{"formula": "biaxially strained H-passivated Si(001)-2×1 (ε = −3.0%)", "case": "neutral Bi atom on Si's site, simulation cell of area 2.22 nm²", "xc": "r²SCAN+rVV10", "remark": "a state is metallic, and so sensitive to the k-mesh", "Hirshfeld charge of the Bi atom (in the third atomic layer (between the dimer rows)) [e]": 0.16, "Hirshfeld charge of the Bi atom (in the third atomic layer (under a dimer row)) [e]": 0.16, "Hirshfeld charge of the Bi atom (in the fourth atomic layer (between the dimer rows)) [e]": 0.16, "Hirshfeld charge of the Bi atom (in the fourth atomic layer (under a dimer row)) [e]": 0.15, "Hirshfeld charge of the Bi atom (in the sixth atomic layer) [e]": 0.16, "Hirshfeld charge of the Bi atom (in the ninth atomic layer) [e]": 0.16}